Simulation summary

## Cr9Li2Si16 (P1), far pair
GAM results
remark: doubtful: it includes the strain energy of another functional's geometry
interaction energy of the pair (negative for attraction): 0.328 eV

## CoRu5Ta2 (P4/mmm), Nb_Ta center (next to 4 Co and 8 Ru), doped with 25% niobium
PBEsol results
density of states within about 0.4 eV of the Fermi level: 1.129 states/eV per atom

## Cu2Ti (Cmcm)
WC results
density of states within about 0.4 eV of the Fermi level: 0.602 states/eV per atom

## AlCuNi (Cmcm), (010) surface plane, 5.9 Å thick
PBEsol results
surface energy: 2.1 J/m²

## Nb4Pt (C2/m), (100) surface, 19.9 Å film
PBEsol results
surface energy: 3.3 J/m²

## Co4Ge2LiZn (P4/mmm)
AM05 results
theoretical band gap: 0.0 eV

## Ge2Mn2Sr (Fmmm)
PBEsol+DMFT results
largest lasting moment of a d shell in the paramagnet: 3.438 μB
largest instantaneous moment of a d shell: 3.606 μB

## Mo2S7Sn2Te (Cm), W_Mo center, 1 out of 6
r2SCAN results
density of states within about 0.4 eV of the Fermi level: 0.368 states/eV per atom

## CaSeTeY (R3m), (11-20) surface plane, 8.4 Å thick
HSE06 results
work function: 2.7 eV

## In2O6TiZn (R3), O_i× center, 40-atom cell, μi = μi(pure element)
HSE06 results
defect formation energy: 1.7 eV

## PtSSe3Zr (Cm), sheet, 2 monolayers
HSE06+D3 results
theoretical smallest direct gap: 1.209 eV
hole mass (harmonic mean over directions): 0.449 m_e

## Fe2MnPt (I4/mmm), (100) surface plane, 7.2 Å thick
MS1 results
remark: not the ground state
work function: 4.3 eV

## Al7Ti3 (P-1), Ga_Al center (site 3 of 4), 1 out of 21
PET-OMAD-S (machine-learned potential) results
substitution energy: -0.1 eV

## Ga4Se3Te3 (Cm), (010) surface, 6.1 Å film
HSE06 results
electron affinity: 3.8 eV

## Y2Rh5P2 (P4/mmm), neutral Rh vacancy (14-fold site), 36-atom cell
MS-B86bl results
density of states within about 0.4 eV of the Fermi level: 0.407 states/eV per atom

## BrCl3Cs2Yb (Immm)
PBEsol results
mean electronic relative permittivity: 2.733
long-wavelength refractive index (mean over directions): 1.653